First-principles data

| Formula | System | Functional | Result |
|---|---|---|---|
| first transition state in the aqueous cleavage of the Hf-O bond of Hf(OSiH3)2(OH)-OSiH3 (a cluster model of a silicate of Hf) by HF2⁻ | 3 further explicit waters, etchant at 1 mol/L, a path on which the metal first binds the new group; at this point: Hf-F forms | ωB97M-V/SMD//B3LYP-D4 | WBI(Hf–O_leaving) 0.76; IAO charge on the central Hf atom 1.71 e; IAO partial charge of the leaving oxygen atom -0.94 e; Wiberg bond index (WBI) for the incipient Hf–F bond 0.13 |
| the second intermediate in the aqueous cleavage of the Hf-O bond of Hf(OSiH3)2(OH)-OSiH3 (a cluster model of a silicate of Hf) by F⁻ | 3 further explicit waters, etchant at 1 mol/L, a path on which the metal first binds the new group; at this point: with the bond whole and a new group other than water on the metal | ωB97M-V/SMD//B3LYP-D4 | WBI(Hf–O_leaving) 0.29; IAO charge on the central Hf atom 1.69 e; IAO partial charge of the leaving oxygen atom -0.85 e; Hf-F WBO (newly formed bond) 0.58 |
| third transition state in the aqueous cleavage of the Hf-O bond of Hf(OSiH3)2(OH)-OSiH3 (a cluster model of a silicate of Hf) by H2O2 (keeping its O-O bond) | 3 further explicit waters, etchant at 1 mol/L, a path on which the metal first binds the new group; at this point: Hf-O breaks | ωB97M-V/SMD//B3LYP-D4 | WBI(Hf–O_leaving) 0.09; IAO charge on the central Hf atom 1.69 e; IAO partial charge of the leaving oxygen atom -0.87 e |